DFT (r2SCAN) run on C2N2NbZr3 (Cmmm, no. 65) finished: formation energy = -1.42 eV per atom
SCAN+rVV10 run on HfRh2Zn (Fm-3m, no. 225) finished: formation energy = -0.95 eV per atom
DFT (r2SCAN) run on ordered CaSi0.5Ge0.5O3 (Fm-3m, no. 225), cell parameters taken from Sr2SiGeO6 finished: lowest optical phonon at the zone centre (negative if imaginary) = -167.2 cm⁻¹, mean electronic relative permittivity = 3.830, long-wavelength refractive index (mean over directions) = 1.957, birefringence (extraordinary less ordinary index) = 0.000
DFT-PBEsol run on ordered BeHg0.5Zn0.5Te2 (P3m1, no. 156) finished: lowest optical phonon at the zone centre (negative if imaginary) = 21.72 cm⁻¹
DFT (r2SCAN) run on AlAsGa2Sb2 (I-4m2, no. 119) finished: volume = 21.9 Å³ per atom
HISS run on Au5Ni (P4/mmm, no. 123) finished: computed band gap = 0.00 eV
rev-vdW-DF2 run on LaYLuF3Br6 (Cm) finished: energy of mixing from YLu2F3Br6 and La2YF3Br6 in the C2/m structure = 1.777 meV/atom
MS-B86bl run on NiTi2W (Fm-3m, no. 225) finished: formation energy = -0.18 eV per atom